Computed values

We ran r2SCAN+rVV10 on Y3TmTl4S8 (R-3m, no. 166) and found that its mean electron mass is 0.90 m_e.
We ran DFT (r2SCAN) on Ca5N2Se2 (C2/m, no. 12) and found that its mean electron mass is 0.36 m_e.
When C8H10N16O5 (C2/c, no. 15) is calculated with r2SCAN+rVV10, the mean electron mass is 6.90 m_e.
When BaS3 (barium trisulfide) (Aea2, no. 41) is calculated with r2SCAN+rVV10, the mean electron mass is 1.10 m_e.